Within HSE06, CsLi(NH$_2$)$_2$ [P6$_2$22] is found to have an ε$_∞$ of 2.80, a refractive index n of 1.67, a Δn of 0.054, a sub-bandgap reflectance of 0.063 and a clamped-ion polarisability of 8.56 Å³ per formula unit.
RbBiO2 [C2/c] was studied in r2SCAN, where its ε$_∞$ equals 3.71, its ε$_0$ − ε$_∞$ equals 7.86, its refractive index n equals 1.93, its Δn equals 0.316, its sub-bandgap reflectance equals 0.100 and its clamped-ion polarisability equals 9.69 Å³ per formula unit.
KV(SO$_4$)$_2$ [R$\bar{3}$] was studied in HSE06, where its ε$_∞$ equals 2.70, its refractive index n equals 1.64, its Δn equals 0.059, its sub-bandgap reflectance equals 0.059 and its clamped-ion polarisability equals 13.6 Å³ per formula unit.
Within HSE06, PbZrO3 [Cm] is found to have an ε$_∞$ of 5.18, a refractive index n of 2.28, a Δn of 0.058, a sub-bandgap reflectance of 0.152 and a clamped-ion polarisability of 10.1 Å³ per formula unit. Experimentally, PbZrO3 (Pbam) has an electronic permittivity of 4.8 and a refractive index of 2.16 (at 589 nm, least principal value).
CuInSiSe4 [I-4] was studied in r2SCAN and r2SCAN+rVV10, where its ε$_∞$ equals 7.55, its ε$_0$ − ε$_∞$ equals 2.58, its refractive index n equals 2.75, its Δn equals 0.014, its sub-bandgap reflectance equals 0.217 and its clamped-ion polarisability equals 28.2 Å³ per formula unit.
Within HSE06, KLiSe [P4/nmm] is found to have an ε$_∞$ of 3.71, a refractive index n of 1.93, a Δn of 0.046, a sub-bandgap reflectance of 0.100 and a clamped-ion polarisability of 8.29 Å³ per formula unit.
Within r2SCAN, Ca2TiO(PO4)2 [Cc] is found to have an ε$_∞$ of 3.50, an ε$_0$ − ε$_∞$ of 20.1, a refractive index n of 1.87, a Δn of 0.084, a sub-bandgap reflectance of 0.092 and a clamped-ion polarisability of 17.3 Å³ per formula unit.
Within r2SCAN, LiLa$_2$HO$_3$ [Immm] is found to have an ε$_∞$ of 4.96, an ε$_0$ − ε$_∞$ of 27.9, a refractive index n of 2.23, a Δn of 0.130, a sub-bandgap reflectance of 0.145 and a clamped-ion polarisability of 11.8 Å³ per formula unit.
Ba$_4$SnP$_4$ [P4$_2$/nmc] was studied in HSE06, where its ε$_∞$ equals 7.36, its refractive index n equals 2.71, its Δn equals 0.000, its sub-bandgap reflectance equals 0.213 and its clamped-ion polarisability equals 47.9 Å³ per formula unit.
BaTiO3 [C2221] was studied in r2SCAN (remark: has imaginary modes), where its ε$_∞$ equals 5.17, its refractive index n equals 2.27, its Δn equals 0.119, its sub-bandgap reflectance equals 0.151, its clamped-ion polarisability equals 9.25 Å³ per formula unit and its frequency of the highest polar LO mode equals 780 cm^-1. Experiment gives BaTiO3 (P4mm) an electronic permittivity of 5.76 (approximate, square of visible refractive index 2.4). Experiment gives BaTiO3 (perovskite) a refractive index of 2.4 (single crystal, n0). Experiment gives BaTiO3 (tetragonal, P4mm) a size of the birefringence of 0.072 (single crystal, at 546.1 nm).
Within HSE06, La3InO6 [Cmc21] is found to have an ε$_∞$ of 3.93, a refractive index n of 1.98, a Δn of 0.056, a sub-bandgap reflectance of 0.109 and a clamped-ion polarisability of 19.4 Å³ per formula unit.
vacancy-ordered double perovskite rubidium hexachlorotellurate [Fm$\bar{3}$m] was studied in HSE06, where its ε$_∞$ equals 3.28, its refractive index n equals 1.81, its Δn equals 0.000, its sub-bandgap reflectance equals 0.083 and its clamped-ion polarisability equals 26.9 Å³ per formula unit. Measurements on it find a refractive index of 1.867 (K2PtCl6 type, at 589 nm).
Ba$_6$SrZr(BO$_3$)$_6$ [R$\bar{3}$] was studied in HSE06, where its ε$_∞$ equals 3.03, its refractive index n equals 1.74, its Δn equals 0.013, its sub-bandgap reflectance equals 0.073 and its clamped-ion polarisability equals 45.1 Å³ per formula unit.
GaGeF$_5$ [Immm] was studied in HSE06, where its ε$_∞$ equals 2.54, its refractive index n equals 1.59, its Δn equals 0.062, its sub-bandgap reflectance equals 0.052 and its clamped-ion polarisability equals 8.01 Å³ per formula unit.
Within r2SCAN, YInO3 [P63/mmc] (remark: has imaginary modes) is found to have an ε$_∞$ of 4.01, a refractive index n of 2.00, a Δn of 0.011, a sub-bandgap reflectance of 0.111, a clamped-ion polarisability of 8.45 Å³ per formula unit and a frequency of the highest polar LO mode of 629 cm^-1.
SrMg$_2$Sb$_2$ [P$\bar{3}$m1] was studied in r2SCAN and r2SCAN+rVV10, where its ε$_∞$ equals 8.48, its ε$_0$ − ε$_∞$ equals 5.12, its refractive index n equals 2.91, its Δn equals 0.011, its sub-bandgap reflectance equals 0.239 and its clamped-ion polarisability equals 25.6 Å³ per formula unit.
BaNbO2N [P4mm] was studied in HSE06, where its ε$_∞$ equals 5.04, its refractive index n equals 2.24, its Δn equals 0.070, its sub-bandgap reflectance equals 0.147 and its clamped-ion polarisability equals 10.0 Å³ per formula unit.
K$_2$Zr(NH$_2$)$_6$ [R$\bar{3}$c] was studied in HSE06, where its ε$_∞$ equals 3.06, its refractive index n equals 1.75, its Δn equals 0.036, its sub-bandgap reflectance equals 0.074 and its clamped-ion polarisability equals 19.4 Å³ per formula unit.
CrSnO$_4$ [C2/m] was studied in r2SCAN+U and HSE06, where its ε$_∞$ equals 5.86, its ε$_0$ − ε$_∞$ equals 18.0, its refractive index n equals 2.42, its Δn equals 0.599, its sub-bandgap reflectance equals 0.172 and its clamped-ion polarisability equals 9.61 Å³ per formula unit.
Within r2SCAN, HfZr$_3$O$_8$ [P1] is found to have an ε$_∞$ of 4.96, an ε$_0$ − ε$_∞$ of 19.8, a refractive index n of 2.23, a Δn of 0.064, a sub-bandgap reflectance of 0.144 and a clamped-ion polarisability of 18.5 Å³ per formula unit.
tetragonal sodium alanate was studied in HSE06, where its ε$_∞$ equals 3.03, its refractive index n equals 1.74, its Δn equals 0.034, its sub-bandgap reflectance equals 0.073 and its clamped-ion polarisability equals 6.54 Å³ per formula unit.
Within HSE06, NH4NaSO4·2H2O [P212121] is found to have an ε$_∞$ of 2.11, a refractive index n of 1.45, a Δn of 0.025, a sub-bandgap reflectance of 0.034 and a clamped-ion polarisability of 10.1 Å³ per formula unit. Experiment gives it a refractive index of 1.452 (lecontite, at 589 nm, middle principal value).
Within HSE06, yellow-phase CsSnI3 [Pnma] is found to have an ε$_∞$ of 4.73, a refractive index n of 2.17, a Δn of 0.175, a sub-bandgap reflectance of 0.137 and a clamped-ion polarisability of 28.7 Å³ per formula unit.
Sr$_4$GeSe$_5$ [I4] was studied in r2SCAN and r2SCAN+rVV10, where its ε$_∞$ equals 5.78, its refractive index n equals 2.40, its Δn equals 0.104, its sub-bandgap reflectance equals 0.170, its clamped-ion polarisability equals 42.9 Å³ per formula unit and its frequency of the highest polar LO mode equals 220 cm^-1.